rev-vdW-DF2 gives the reaction CH3C(CH)CHC(CH3)CH2O* + O* → CH3C(C)CHC(CH3)CH2O* + OH* on Ru(0001) (remark: this method missed its lab check) an activation energy E_a (reference: reactants adsorbed separately) of 1.43 eV. rev-vdW-DF2 gives the reaction TaCl5* + SiH3* → TaCl4* + SiH3Cl* on Si-terminated TaSi2(10-12) (remark: this method missed its lab check; the barrier may be far too high, as the path may not begin at the reactant's lowest pose; further bonds break past the saddle) an activation energy E_a (reference: reactants adsorbed separately) of 1.01 eV. r2SCAN+rVV10//rev-vdW-DF2 predicts that the reaction CHC(O)CC(C)O* + O* → CC(O)CC(C)O* + OH* on Mo(321) (remark: the same calculation in rev-vdW-DF2 missed its lab check) has an activation energy E_a (reference: reactants adsorbed separately) of 1.68 eV. rev-vdW-DF2 predicts that the surface reaction C5H5* + O* → cyclo[CCHCHCHCH]* + OH* over Ir(211) (remark: this method missed its lab check) has an activation energy E_a (reference: reactants adsorbed separately) of 1.74 eV. RPBE//rev-vdW-DF2 predicts that the reaction RhCp(CO)2* + O* → Rh(cyclo[CCHCHCHCH])(CO)2* + OH* on Rh(111) has an activation energy E_a (reference: reactants adsorbed separately) of 1.45 eV. rev-vdW-DF2 predicts that the reaction NH* + O* → OH* + N* on Al-terminated RuAl(100) (remark: this method missed its lab check; a lower minimum lies just before the saddle) has an activation energy E_a (reference: reactants adsorbed separately) of 0.66 eV. optB88-vdW//rev-vdW-DF2 gives TiBr4* + AlCl2* -> AlBrCl2* + TiBr3* on γ-TiAl(110) with Al termination (remark: the same calculation in rev-vdW-DF2 missed its lab check) an activation energy E_a (reference: reactants adsorbed separately) of 0.35 eV. r2SCAN+rVV10//rev-vdW-DF2 predicts that the reaction CH3N(C)CH2CNCH2* + O* → CH3N(C)CH2CNCH* + OH* on the Ni(111) surface (remark: the same calculation in rev-vdW-DF2 missed its lab check) has an activation energy E_a (reference: reactants adsorbed separately) of 1.20 eV. RPBE//rev-vdW-DF2 predicts that the elementary step NH3* + I* → NH2* + HI* on hexagonal MoSi2(10-11) with Si termination (remark: the surface itself rearranges) has an activation energy E_a (reference: reactants adsorbed separately) of 1.49 eV. RPBE//rev-vdW-DF2 gives the elementary step TaF5(ads) + Al(ads) → TaF4(ads) + AlF(ads) on the Al-terminated (110) surface of Al3Ta an activation energy E_a (reference: reactants adsorbed separately) of 0.54 eV. optB88-vdW//rev-vdW-DF2 gives the elementary step SiH4* + Cl* → SiH3* + HCl* on Ni/Si-terminated NiSi(111) (remark: the same calculation in rev-vdW-DF2 missed its lab check; DFT didn't follow the whole path) an activation energy E_a (reference: reactants adsorbed separately) of 1.46 eV.